an extra O atom in amorphous Ti38B25N37, mean over cells, most stable site half filled in equilibrium with ideal triplet O2 gas | RPBE on rescaled r2SCAN geometries (remark: not checked against measurements; a cell of the glass isn't fully settled; a most stable site has a host atom moved to another place, and a lower one may have been missed; a site's energy may be too low, if the glass itself settled; a learned potential made the glass) | log₁₀ P (gas pressure P in bar) at 25 °C: -124.2 | log₁₀ P (gas pressure P in bar) at 100 °C: -97.4 | log₁₀ P (gas pressure P in bar) at 400 °C: -49.9
an extra Cl atom in amorphous Ta50N32O18, mean over cells, most stable site half filled in equilibrium with ideal Cl2 gas | RPBE on rescaled r2SCAN geometries (remark: not checked against measurements; a cell of the glass isn't fully settled; a most stable site has a host atom moved to another place, and a lower one may have been missed; a learned potential made the glass) | log₁₀ P (gas pressure P in bar) at 25 °C: -22.6 | log₁₀ P (gas pressure P in bar) at 100 °C: -16.2 | log₁₀ P (gas pressure P in bar) at 400 °C: -5.0
an extra He atom in amorphous TaN, mean over cells, most stable site half filled in equilibrium with ideal He gas | PBEsol on rescaled r2SCAN geometries (remark: not checked against measurements; a learned potential made the glass) | log₁₀ P (gas pressure P in bar) at 25 °C: 18.1 | log₁₀ P (gas pressure P in bar) at 100 °C: 15.6 | log₁₀ P (gas pressure P in bar) at 400 °C: 11.3
an extra Br atom in amorphous Ru50Ta50, mean over cells, most stable site half filled in equilibrium with ideal Br2 gas | PBEsol on rescaled r2SCAN geometries (remark: not checked against measurements; a site's energy may be too low, if the glass itself settled; a most stable site has a host atom moved to another place, and a lower one may have been missed; a learned potential made the glass) | log₁₀ P (gas pressure P in bar) at 25 °C: 55.0 | log₁₀ P (gas pressure P in bar) at 100 °C: 45.9 | log₁₀ P (gas pressure P in bar) at 400 °C: 29.5
single Ar atom inserted into amorphous WSi2, mean over cells, most stable site half filled in equilibrium with ideal Ar gas | RPBE on rescaled r2SCAN geometries (remark: not checked against measurements; a site's energy may be too low, if the glass itself settled; a cell of the glass isn't fully settled; a most stable site has a host atom moved to another place, and a lower one may have been missed; a learned potential made the glass) | log₁₀ P (gas pressure P in bar) at 25 °C: 84.7 | log₁₀ P (gas pressure P in bar) at 100 °C: 69.1 | log₁₀ P (gas pressure P in bar) at 400 °C: 41.3
single H atom inserted into amorphous W2C, mean over cells, most stable site half filled in equilibrium with ideal H2 gas | PBEsol on rescaled r2SCAN geometries (remark: not checked against measurements; a learned potential made the glass) | log₁₀ P (gas pressure P in bar) at 25 °C: -1.2 | log₁₀ P (gas pressure P in bar) at 100 °C: 0.4 | log₁₀ P (gas pressure P in bar) at 400 °C: 3.3
single Cl atom inserted into amorphous Ta50C25N25, mean over cells, most stable site half filled in equilibrium with ideal Cl2 gas | r²SCAN (remark: not checked against measurements; a site's energy may be too low, if the glass itself settled; a most stable site has a host atom moved to another place, and a lower one may have been missed; the glass itself settled at a site, which makes this unsure; a learned potential made the glass) | log₁₀ P (gas pressure P in bar) at 25 °C: -12.5 | log₁₀ P (gas pressure P in bar) at 100 °C: -8.1 | log₁₀ P (gas pressure P in bar) at 400 °C: -0.4